DFT results

r2SCAN gives a nearest-neighbor V$_\text{N}$–O$_\text{N}$ pair in wurtzite aluminium nitride (defect charge -1, Cs point symmetry) an average O–Al bond length over 2 bonds to the defect O of 1.821 angstrom and a total spin moment m$_{spin}$ of 1 μ_B.